H2 adsorbate on Ru(0001) with a preadsorbed Me-amd density of 1.9 nm⁻², 1.59 nm² cell, Me-amd: N,N'-dimethylacetamidinate by RPBE//rev-vdW-DF2 (remark: the same calculation in rev-vdW-DF2 missed its lab check on clean surfaces; it may split as it lands; the clean surface's cell may differ in width) -> adsorption energy penalty vs. the clean surface (positive = weaker binding) 0.15 eV
InGaZnO4 in P2/m, aluminum on the zinc site next to lithium on the zinc site, Ga and Zn ordered in rows, charge +1, spin 1/2, about C1 symmetry, nucleus: O with 1 Ga at 1.92 Å, 1 Li at 2.01 Å and 1 Zn at 2.04 Å, with the most spin by HSE -> ¹⁷O hyperfine coupling (Axx + Ayy + Azz)/3 -49.6 MHz, anisotropic part b of the ¹⁷O hyperfine interaction (A∥ = a_iso + 2b) -126 MHz, eQV_zz/h at the ¹⁷O nucleus -13.6 MHz, η 0.33, N↑ − N↓ in the atom's Voronoi cell 0.834 electrons, atomic s spin population ρs (PAW sphere) 0.012 electrons
a-In–Ga–Zn–O with cation ratio In:Ga:Zn = 3:2:1, O atom (bonded to 3 In and 1 Ga; 3.97 Å from the defect) at an O vacancy (charge 0; the missing O was bonded to 1 In and 2 Ga; nearest metals In at 1.7 Å, Ga at 1.8 Å, Ga at 2.6 Å, Ga at 3.1 Å and In at 3.8 Å) by HSE06 on r²SCAN geometries (remark: such values missed their lab check; a learned potential made the glass) -> ¹⁷O C_Q -2.07 MHz
Si vacancy with added 2 H near the interface of SiO2 on the polar faces of 4H-SiC, 4H-SiC(0001) Si-face/SiO2, interface no. 1, 0.7 Å on the semiconductor side by HSE (remark: one site in one model; the defect moves or rebonds away from this site; includes a wider rearrangement of the stack; the passivant doesn't stay bonded at the defect; its depth differs with its charge; not checked against measurements) -> total energy gain from adding 2 free H atoms, charge state +2 throughout 2.85 eV, binding energy (positive if bound) relative to 2 free H atoms (Fermi level at the VBM of 4H-SiC) 4.51 eV